DFT results

formula	symmetry	method	volume [Å³ per atom]
Cd4ZnHgSe5Te	Cm	Stillinger-Weber (force field)	27.8
Ta3Mo	P4/nmm	EAM (force field)	17.3
ZrMoTiSe3Te3	Cm	r2SCAN+rVV10	25.3
Sr2Cu3S4O	Imm2	r2SCAN	18.6
NiCu6Zn	P4/mmm	r2SCAN	11.5
Pd3Au3Ag3In5Sn	R3	PBEsol	19.5
TiPdNiAl	F-43m	SevenNet-l3i5 (machine-learned potential)	14.1
Ca2ZrO4	Pbam	PBEsol	13.0
TiMo2S5Se	Cm	r2SCAN+D3(BJ)	18.5
CsBiH	P-1	PBEsol	34.5
SrIrGaO6	P312	PBEsol	13.6
Nb3W2Mo	P4/mmm	N12	16.5
Cu2BeGeSe3Te	Cm	PBEsol	21.2
Cu2HgSiS2Se2	P1	HSE06	21.1
BiMoN3	C2/c	r2SCAN	17.0
HfCoGe	Pnma	SevenNet-0 (machine-learned potential)	15.3
Cd3HgS4	Pm-3m	r2SCAN+rVV10	20.3
TaNbCo2	P2_1/m	PBEsol	13.9
Y2Sc2GeBiTe2	P2/m	HSE06	27.0
Rb5Cl4I	C2/m	PET-OMat-S (machine-learned potential)	40.4
VWAs8	C2	SevenNet-0 (machine-learned potential)	20.0
K4NaLiP2	C2/m	PET-OMat-S+D3(BJ) (machine-learned potential)	27.7
Fe4Ru8MgInGa2	I4/mmm	MACE-MPA-0 (machine-learned potential)	14.0
MgRh4Se8	F-43m	PET-MAD-S 1.6 (machine-learned potential)	22.5